Calculated properties

| formula | space group | case | theory | remark | result |
|---|---|---|---|---|---|
| pristine Ru(0001) | - | N atom (in C8H24N4Ta; bonded to 2 C and Ta, and to Ru of the surface; N-C 1.46 Å, N-Ta 2.32 Å, N-surface Ru 2.15 Å) of reacted Ta(NMe2)5 (split into C8H24N4Ta (on Ru) and C2H6N (on Ru)), adsorption density 0.99 nm⁻² | RPBE ΔSCF on r2SCAN+rVV10 geometries | not checked against measurements; other products may be lower | N 1s core-level shift (CLS) referenced to the average of the distinct N sites bonded to 2 C and Ta in a free Ta(NMe2)5 molecule, with the adsorbate-free substrate's work function added 0.59 eV |
| gas-phase dissociative ionization e⁻ + Cr(acac)2 → Cr(acac) + acac⁺ (rearranged) + 2 e⁻ | - | acac: acetylacetonato | B2GP-PLYP-D3(BJ)//ωB97X-D3(BJ) | not checked against measurements | thermochemical onset at 0 K 13.84 eV |
| the reaction Mo((CH3)3CN)2(N(CH3)2)(NH3)* → Mo((CH3)3CN)2(N(CH3)2)* + NH3* on Mo/N-terminated β-Mo2N(001) | - | - | rev-vdW-DF2 | this method missed its lab check; the program warned about an electronic state; the barrier may be too low, as DFT didn't follow the whole path | intrinsic activation energy of the surface step, from the adsorbed reactant 0.13 eV |
| pristine Mo(110) | - | Si atom (bonded to H, and to 3 Mo of the surface) of intact adsorbed Si2H6, adsorption density 0.89 nm⁻² | r2SCAN on r2SCAN+rVV10 geometries | partly dissociated, with a bond stretched by over 18%; at best metastable, as a reacted form is lower | net Bader charge of the silicon atom in the ground state 1.16 e; net Bader charge of the core-ionized silicon atom, core-hole charge included 0.17 e; increase in the adsorbate's Bader electron population with the core hole (an overestimate of the charge transfer) 1.62 |
| reactant complex of the gas-phase reaction HfCp2Cl2 + Si(NH2)3 → HfCp2Cl + SiCl(NH2)3 | - | doublet; second reactant: a molecular model of a K centre, which is a threefold Si with an unpaired electron; surface modeled: silicon nitride | PW6B95-D3(BJ)//ωB97X-D3(BJ) | not checked against measurements; strong spin-orbit coupling is left out | H − H(separated reactants) at 298 K -33.0 kJ mol⁻¹ |
| scandium-doped wurtzite AlN (41.7% of cation sites) | - | (0001) layer biaxially strained by -1%, one quasi-random Al28Sc20N48 structure, one polar domain | r2SCAN+rVV10 | not checked against measurements; functionals disagree widely | d33,f (clamped film, out-of-plane) 12.30 pm/V |
| Ir(111), with a quarter layer of O in fcc hollows (2×2) | - | Cl atom (bonded to Si; one of 2 alike) of intact adsorbed SiH2Cl2, coverage 0.98 per nm² | r2SCAN on r2SCAN+rVV10 geometries | at best metastable, as a reacted form is lower | net Bader charge of the chlorine atom in the ground state -0.73 e; net Bader charge of the core-ionized chlorine atom, core-hole charge included -0.03 e; increase in the adsorbate's Bader electron population with the core hole (an overestimate of the charge transfer) 0.42 |
| gaseous WO2(OMe)2⁻ | - | doublet, anion of: dimethoxodioxotungsten | ωB97X-D3(BJ) | - | Hirshfeld charge of the tungsten atom 0.61 e; Hirshfeld charge on each terminal O atom bonded to the central W -0.49 e; minimum Hirshfeld charge of any OMe ligand -0.34 e; most positive Hirshfeld partial charge on a single methoxide ligand -0.29 e; W Hirshfeld spin population 0.82; Hirshfeld spin population of each monatomic O ligand on the central W 0.01 |
| the aqueous cleavage of the Ti-N bond of Ti(OH)3-NHTi(OH)3 (a cluster model of the oxidised surface of a nitride of Ti) by F⁻ | - | 3 further explicit waters, etchant at 1 mol/L, a path on which the metal first binds the new group | ωB97M-V/SMD//B3LYP-D4 | this method missed its lab check; includes the metal's uptake of water; the metal may hold too few waters; forms with a further bridge, which can be much lower, were left out | Eel(reactant complex) − Eel(separated reactants) -110.1 kJ mol⁻¹; relative electronic energy of TS1 (Ti–F bond forming, separated reactants = 0) -103.3 kJ mol⁻¹; electronic energy ΔE of the intact-bond intermediate with a new non-aqua ligand on the metal, measured from the isolated reactants -133.4 kJ mol⁻¹; ΔE_elec of the Ti–N bond-breaking transition state TS2 vs. separated reactants -106.6 kJ mol⁻¹; electronic energy of the post-reaction complex with respect to the separated reactants -160.1 kJ mol⁻¹ |
| β-gallium sesquioxide | - | H at an interstitial site (H_i) | DD-RSH-CAM | a lower state may be missing; a further charge may be stable; this method missed its lab check | most positive stable charge 1 e; lower end of the stable charge-state range -1 e |
| β-Si3N4(0001) with 6.0 NH2 and 6.0 NH per nm², after replacing 2.0 NH2 per nm² by Br | - | 1.50 nm² cell | r2SCAN+rVV10 | - | Ev of the slab's upper half relative to E_vac -5.26 eV; local LUMO energy in the slab's upper half (vacuum level as zero) -0.75 eV |
| monoclinic indium gallium zinc oxide (InGaZnO4) | P2/m | Al–vacancy defect pair (AlGa–VGa), Ga and Zn ordered in rows, charge -2, spin 1/2, about Cs symmetry, nucleus: O with 1 Al at 1.81 Å and 2 Zn at 1.90 Å, 2.57 Å from the atom with the most spin | r2SCAN on HSE06 geometries | - | nuclear quadrupole coupling constant of ¹⁷O 3.13 MHz; Voronoi atomic spin population ρ 0.205 electrons |